Simulation summary

Q: What does mBEEF give for substitutional Mo on the Zr site (MoZr) (site 3 of 3) in Zr5C3N2 (C2/m, no. 12) (1 in 15) (remark: doubtful: it includes the strain energy of another functional's geometry)?
A: The substitution energy is 3.11 eV.

Q: What does MACE-MPA-0 (machine-learned potential) give for substitutional Zn on the Pd site (ZnPd) (site 1 of 5) in Pd12Hf3Mg (P4/mmm, no. 123) (1 in 24)?
A: The substitution energy is 0.00 eV.

Q: What does mBEEF give for substitutional I on the Te site (ITe) in Nb5Te (C2/m, no. 12) (1 in 4) (remark: doubtful: it includes the strain energy of another functional's geometry)?
A: The substitution energy is 2.08 eV.

Q: What does r2SCAN give for Ir substituting for Co in C15 TiCo2 (Fd-3m) (1 in 16)?
A: The substitution energy is -0.77 eV.